Calculations on the gas-phase ion-pair formation e⁻ + BH(OiPr) → BH⁻ + OiPr⁺ (rearranged) + e⁻ with PBE0-D3(BJ)//ωB97X-D3(BJ) (remark: not checked against measurements) yield a 0 K thermochemical threshold energy of 10.63 eV.

With r2SCAN-D4//ωB97X-D3(BJ), we obtain for CrCl⁺ formation from gas-phase CrCl₂ (e⁻ + CrCl₂ → CrCl⁺ + Cl + 2e⁻) (remark: not checked against measurements) a 0 K thermochemical threshold energy of 12.29 eV.

Calculations on the gas-phase ion-pair formation e⁻ + MeCH=NH → CH3CHN⁺ (rearranged) + H⁻ + e⁻ (parent molecule: ethanimine) with ωB97M-V//ωB97X-D3(BJ) (remark: not checked against measurements) yield a 0 K thermochemical threshold energy of 9.44 eV.

Calculations on the gas-phase ion-pair formation e⁻ + HNiPr2 → (CH3)2CHNHC(CH3)2⁺ + H⁻ + e⁻ (parent molecule: diisopropylamine) with PBE0-D3(BJ)//ωB97X-D3(BJ) (remark: not checked against measurements) yield a 0 K thermochemical threshold energy of 7.87 eV.